Computed values

At the harmonic transition-state theory on optB88-vdW//rev-vdW-DF2 level, the elementary step chd* → cyclo[CH₂CHCHCHCHCH]* + H* on Ir(111) with coadsorbed Cl at 6.8 per nm² (1.03 nm² cell, chd: 1,3-cyclohexadiene) (remark: the same calculation in rev-vdW-DF2 missed its lab check on clean surfaces' barriers; the barrier may be too high, as the path starts above the reactants' lowest state; the layer rearranges into a higher form than its reference, and a lower one may exist; may be too fast, as any rise to the separated fragments isn't counted) shows a base-10 logarithm of the forward reaction rate constant in s⁻¹ at 200 °C of 6.4, a base-10 logarithm of the forward reaction rate constant in s⁻¹ at 300 °C of 7.6 and a base-10 logarithm of the forward reaction rate constant in s⁻¹ at 400 °C of 8.4. At the ωB97X-D3(BJ) level, the transition state for the gas-phase ligand-exchange reaction MoH(O)₂Br + AlH₃ → MoH₂(O)₂ + AlH₂Br (S = 0 pathway, step 1 of 2) shows a length of the Mo–Br bond that is cleaved in the reaction of 2.43 Å, a Mo-Br Mayer bond order (bond broken by the reaction) of 1.04, a length of the Al–H bond that is cleaved in the reaction of 1.97 Å, an Al-H Mayer bond order (bond broken by the reaction) of 0.28, a d(Mo–H) for the bond formed by the reaction of 1.81 Å and a Mo-H Mayer bond order (bond formed by the reaction) of 0.65. At the PBEsol on r²SCAN+rVV10 geometries level, Ruddlesden-Popper Sr₅Ti₄O₁₃ with 2 Sr replaced by Ba per 2 formula units (lowest arrangement found, stress-free, space group Cm, the ideal Ruddlesden-Popper cell's axes a ≤ b) (remark: not checked against measurements) shows a ⟨Z*_aa⟩ of Sr of 2.46 e, an avg. Sr Born effective charge (BEC, bb component) of 2.46 e, a mean Z*_cc(Sr) of 2.75 e, a ⟨Z*_aa⟩ of Ba of 2.82 e, an avg. Ba Born effective charge (BEC, bb component) of 2.82 e and a mean Z*_cc(Ba) of 2.45 e. According to rev-vdW-DF2, the band of the antisymmetric deformation of CH3 bonded to N (mixed with the antisymmetric deformation of CH3 bonded to Si; the 2nd highest in wavenumber of 3 such; 2 modes per cell) at the reacting site after the step SiMe3(NMe2) → SiMe3* + NMe2* on Ru(0001), with a quarter layer of O in hcp hollows (2×2) (in-plane cell area of 1.0 nm²) (remark: such values missed their lab check in r2SCAN+rVV10; the product may have lower forms) has a harmonic band position averaged over modes with intensities as weights of 1423 cm⁻¹.